Calculated properties

With RPBE//rev-vdW-DF2, we obtain for Ir(CO) adsorbate on IrSi(011) with Si termination, indexed with axes b < a < c (remark: the same calculation in rev-vdW-DF2 missed its lab check) a formation energy (against Ir(s), CH4(g), H2O(g) and H2(g)) of 1.61 eV. With optB88-vdW//rev-vdW-DF2, we obtain for H-covered CoSi2(110) surface with Co/Si termination (atomic H adlayer) (surface cell area 1.21 nm²) (remark: not checked against measurements) a mean formation energy per adsorbate (17.3 per nm², against H2(g)) of -0.19 eV and a mean formation energy per adsorbate (19.8 per nm², against H2(g)) of -0.11 eV. Calculations on the reaction RuCp2(g) + Al(CH3)3(g) + 1.265 H2(g) → RuAl(s) + 37/17 CpH(g) + 36/17 CH4(g) with CCSD(T) with measured sublimation enthalpies and rev-vdW-DF2's formation energy of the solid yield a reaction enthalpy at 298 K of -1.57 eV. With transition-state theory on optB88-vdW//r2SCAN+rVV10, we obtain for methoxo(methyl)bis(methylcyclopentadienyl)hafnium adsorbed on a full inhibitor layer of butanal (bound by butanal → C4H7O* + ½ H2; 4.0 per nm²) on clean tungsten (110) surface (in-plane cell area 1.48 nm², pressure of the gas 10 Pa) (remark: not checked against measurements; with estimated vibrations) a log10 of the equilibrium fractional coverage by the intact molecule, ignoring reactions (250 °C) of -6.6. Calculations on an N vacancy near the interface of Si2N2O on Si(001) (1.4 Å into the amorphous Si2N2O from interface 1, total charge +1, reaction: among the atoms of the N vacancy + H2, a step that breaks N-Si, Si-Si and H-H and forms Si-H and Si-H) with r²SCAN (remark: one path at one site in one model; not checked against measurements) yield a reaction energy (final less initial state) of -0.25 eV. Calculations on the reaction Ni(CH3)* + F* + Al(CH3)3(g) → Ni(CH3)2* + AlF(CH3)2(g) at a top Ni atom (originally bonded to 5 F) on (110)-oriented NiF2 surface (1.20 nm² surface cell) with ωB97M-V//r2SCAN+rVV10 (remark: not checked against measurements; includes a rearrangement of the surface) yield a reaction energy of the ligand's uptake of 1.10 eV. With r2SCAN on r2SCAN+rVV10 geometries, we obtain for hafnium substituted on the zirconium site at the 180° domain wall on (100) in ferroelectric Pca2_1 Hf0.5Zr0.5O2 (cation-ordered (planes alternating along c), tetragonal pattern and polar-layer alignment preserved, q = 0 defect at (0.5, 0, 0.5) referred to the nonpolar parent cell, 51 Å² of boundary per defect) (remark: not checked against measurements) a size of its energy difference between the two domains of 0.002 eV. With rev-vdW-DF2 on r2SCAN+rVV10 geometries, we obtain for single Pd atom on freestanding 1H-MoSe2 monolayer with two adjacent Se column vacancies (four Se atoms missing) (remark: not checked against measurements; leaving the opening costs more) a barrier to pass through the sheet from where it lands of 0.21 eV. Calculations on interstitial Ru (Ru_i) in α-TeO2 with r²SCAN (remark: this charge state isn't settled) yield a distance from the Ru atom to its nearest neighbour, O (charge -2) of 1.95 Å. Calculations on a full inhibitor layer of butylamine (bound by BuNH2 → C4H11N*) on a-Si3N4 surface bearing 4.3 NH2 groups and 4.3 NH groups per nm² (A = 1.16 nm², θ = 1.7 molecules nm⁻²) with r2SCAN+rVV10 (remark: another form might fill its gaps; one patch of a glass that a learned potential made; sensitive to the site; the slab has a lower form) yield a diameter of the widest opening once the most weakly held molecule is removed of 8.0 Å, a fraction of the surface covered by the molecules' van der Waals spheres of 0.51, a diameter of the widest opening of 5.2 Å and a mean height of the molecules' top atoms above the surface of 4.5 Å. With harmonic transition-state theory on optB88-vdW//rev-vdW-DF2, we obtain for the formation of Rh* and F* from RhF* on the Rh(111) surface with Si preadsorbed at an areal density of 15.9 nm⁻² (surface cell area 1.01 nm²) (remark: the same calculation in rev-vdW-DF2 missed its lab check on clean surfaces' barriers) a log10 of the forward rate constant in s⁻¹ (200 °C) of 10.4, a log10 of the forward rate constant in s⁻¹ (300 °C) of 10.7, a log10 of the forward rate constant in s⁻¹ (400 °C) of 10.9 and a log10 of the backward rate constant in s⁻¹ (300 °C, per site at unit coverages) of 5.5. With r²SCAN, we obtain for an O atom (bonded to 3 In and 1 Zn; 3.47 Å from the defect) at interstitial H (charge +1; as a hydroxyl; nearest metals In at 2.3 Å, In at 2.5 Å, In at 2.6 Å, Ga at 2.6 Å and In at 3.2 Å) in amorphous InGaZnO_x (In/Ga/Zn molar ratio 5/1/3) (remark: such values missed their lab check; a learned potential made the glass; the sign means little, as η is near 1) a quadrupole coupling C_Q of ¹⁷O of 1.57 MHz and a field-gradient asymmetry η of 0.97. Calculations on a 4-layer stack of BN in Ab Bc Cb Bc stacking (sites lettered from the bottom, anions in capitals) with LDA (remark: not checked against measurements) yield a valence band maximum relative to the vacuum above of -5.986 eV and a conduction band minimum relative to the vacuum above of -2.013 eV. With RPBE//rev-vdW-DF2, we obtain for CH2NH2* → CH2* + NH2* on Si-terminated RhSi(011) (MnP-type, b < a < c) (remark: not checked against measurements) a reaction energy (each species adsorbed separately) of -0.46 eV. Calculations on near-interfacial V_O in model 2 of an amorphous SiO2/InGaZnO4 bilayer, both layers amorphous (0.5 Å from interface 2 in a-SiO2, coordinated by 1 Si and 2 Zn) with HISS (remark: one site in one model; one charge is only metastable; includes a wider rearrangement of the stack; not converged with the cell's size; the same calculation in HSE06 missed its lab check) yield a transition level above valence band of amorphous InGaZnO4 (+2/+1) of 3.60 eV. Calculations on Ir(CH3NC(CH3)NCH2) adsorbed on Ir(111) with r2SCAN+rVV10//rev-vdW-DF2 (remark: the same calculation in rev-vdW-DF2 missed its lab check) yield a formation energy (against Ir(s), CH4(g), NH3(g) and H2(g)) of 4.94 eV. With transition-state theory on r2SCAN+rVV10, we obtain for the reaction BuCCH → C6H9* + H* (by C-H scission; BuCCH = 1-hexyne) on amorphous HfO2 surface with an OH density of 6.7 nm⁻² (in-plane cell area 1.19 nm², pressure of the gas 10 Pa) (remark: this method missed its lab check on sticking probabilities; one patch of a glass that a learned potential made; the product can fall back, so it assumes a further step that takes 1 s; with estimated vibrations) a log10 of the net rate per site in s⁻¹, ignoring competing reactions (150 °C) of -12.1, a log10 of the net rate per site in s⁻¹, ignoring competing reactions (250 °C) of -12.7, a log10 of the net rate per site in s⁻¹, ignoring competing reactions (350 °C) of -13.0 and a log10 of the net rate per site in s⁻¹, ignoring competing reactions (450 °C) of -13.3. With ωB97X-D3(BJ), we obtain for gaseous SiMe3Br⁺ (doublet, cation of: bromotrimethylsilane) a largest C-Si-C angle of 120 degrees. With ωB97M-V without VV10//ωB97X-D3(BJ), we obtain for gaseous Ru(allyl)2(CO)2 (name: bis(allyl)dicarbonylruthenium) a dipole moment of 1.90 D. Calculations on the gas-phase dissociative electron attachment e⁻ + GaF3(NHMe2) → GaF3⁻ + HNMe2 with PBE0-D3(BJ)//ωB97X-D3(BJ) (remark: not checked against measurements) yield a thermochemical threshold energy at 0 K of -0.07 eV. Calculations on a N–Nb defect pair (N_Se–Nb_W) in 2H-WSe2 (2H polytype, at the measured lattice, charge 0, Cs symmetry, local vibrational mode: the 2nd highest of 3, mainly a stretch of Nb-N) with r²SCAN yield an isotope shift of the harmonic wavenumber (¹⁵N in place of ¹⁴N at the defect's N) of -18.3 cm-1. Calculations on interstitial Mo in In4AsP3 (space group P-43m) (an ordered alloy, with the pure elements as reservoirs) with r2SCAN+rVV10 with HSE06 band edges (remark: a lower state may be missing; not checked against measurements) yield a formation energy with Fermi level in mid gap of 3.52 eV and a most stable charge with Fermi level in mid gap of 2 e. With r2SCAN + T-matrix and Boltzmann transport, we obtain for a substitutional Mo impurity at the Si site (Mo_Si) in 3C-SiC (space group F-43m) (defect charge +2, carrier-phonon scattering not included) (remark: this method missed its lab check on dopants that give free carriers; the defect's scattering is probably a little low; may not be converged in the phonon mesh) a threshold defect concentration (lowering the lattice thermal conductivity at 300 K by 10%) of 2.4e+18 cm⁻³ and a threshold defect concentration (lowering the lattice thermal conductivity at 300 K by 50%) of 5.3e+19 cm⁻³. With r2SCAN+rVV10, we obtain for the reaction Si-N + NH3 → Si-NH2 + H-N of one molecule with one Si-N bond in non-crystalline SiBCN with 8 atom % H (represented by Si28B24N54C8H10) (at one 1.84 Å bond picked for a low transition state and for a low product, with the attacked Si bonded to 4 N, and the leaving N to 3 Si at angles of 108° and 129° to the bond, in the product) (remark: the glass is a bond-switching model) a distance from the attacked Si to the leaving N of 3.23 Å, a distance from the attacked Si to the molecule's N of 1.72 Å, a distance from the molecule's N to the transferred H of 1.93 Å and a distance from the leaving N to the transferred H of 1.02 Å. Calculations on C_i near the SiO2/4H-SiC interface, polar (0001) and (000-1) faces (6.1 Å into the 4H-SiC from interface 2, the C face, (000-1), of 4H-SiC against SiO2, bonded to 1 C + 2 Si at charge +2, bonded to 4 Si at charge -2) with TASK (remark: one site in one model; the same calculation in HSE06 missed its lab check) yield a transition level above valence band of 4H-SiC (+1/0) of 1.37 eV. Calculations on the activated complex through which MoF6 and Al(CH3)2Cl exchange ligands in the gas phase to form MoClF5 and Al(CH3)2F (step 1 of 2 along the singlet reaction coordinate) with ωB97X-D3(BJ) yield a Al-F distance (bond that the reaction forms) of 2.01 Å and a Al-F Mayer bond order (bond that the reaction forms) of 0.26. Calculations on a Ga atom (bonded to 4 O; to 5 O without the defect; 2.01 Å from the defect) at an O vacancy (charge +2; the missing O was bonded to 1 In and 2 Ga; nearest metals Ga at 2.0 Å, In at 2.1 Å, Ga at 2.3 Å, Zn at 2.7 Å and In at 3.4 Å) in amorphous InGaZnO_x (In/Ga/Zn molar ratio 3/1/1) with r²SCAN (remark: not checked against measurements; a learned potential made the glass; without the cell's charged background, about 0.2 eV higher per unit of positive charge; with the core hole its sign may differ) yield an initial-state Ga 1s binding-energy shift (relative to its element's mean in the defect-free film) of 0.63 eV and an initial-state Ga 1s binding-energy shift (relative to the same atom without the defect) of 0.47 eV. With binary-encounter-Bethe (BEB) theory on Hartree-Fock orbitals with an ωB97M-V threshold, we obtain for gaseous GaF(NH2) (name: amidofluorogallium) (remark: not checked against measurements) a peak total electron-impact ionization cross section of 6.18 Å² and an electron energy at the peak of the ionization cross section of 92 eV. Calculations on a perovskite SrTiO3 supercell of 4 formula units with 2 Ti replaced by Sc and 1 O removed (single-domain Cm phase, lowest-energy configuration sampled, clamped at its stress-free lattice, 0 K, pseudocubic axes ordered a ≤ b ≤ c) with PBEsol (remark: the same calculation in r2SCAN+rVV10 missed its lab check; omits the quantum motion that keeps real SrTiO3 non-polar) yield a lowest principal static permittivity of 24.5, a middle principal static permittivity of 31.9 and a highest principal static permittivity of 33.2. Calculations on the gas-phase reaction Zn(C2H5)(acac) → Zn(C2H5) + acac (acac: acetylacetonate) with a collision-limit estimate on ωB97M(2)//PBE0-D3(BJ) with Lindemann falloff (remark: not checked against measurements) yield a log10 of an upper bound on the rate constant in s⁻¹ (300 °C, in 100 Pa of N2) of -17.3. With HSE06-D3(BJ)//r2SCAN+rVV10, we obtain for the reaction Ru(acac)2(CO)2 → Ru(acac)2(CO)* + CO (Ru(acac)2(CO)2 = bis(acetylacetonato)dicarbonylruthenium) on amorphous MoO3 with 4.1 OH per nm² (a model of molybdenum's native oxide) (1.46 nm² cell) (remark: r2SCAN+rVV10 missed its lab check on barriers; from a constrained structure, not a true saddle; its electronic state is in doubt; one patch of a glass that a learned potential made) an activation barrier (from the adsorbed state) of 1.76 eV and a transition-state energy (relative to the separated reactants) of 0.50 eV. With r2SCAN+rVV10, we obtain for Hf on Sn's site in α-SnO (space group P4/nmm) a Bader charge of the Hf atom (defect charge +1) of 2.14 e.